Compound & Case & Theory & Remark & Minimum bond distance r_min(Ti–Si) [Å] & Largest bonded Ti–Si distance [Å] & r(Ti_surf–N_ads) [Å] \\
\hline
bare C54-phase TiSi₂(001) & surface Ti atom (bonded to 8 Si, and to N of the adsorbate; level with the adsorbate-free surface's top heavy atom) beside intact adsorbed N2H4, adsorbed at an areal density of 0.64/nm² & r2SCAN+rVV10 & the thin slab distorts; the surface is metastable, as it has a lower form & 2.58 & 2.93 & 2.22 \\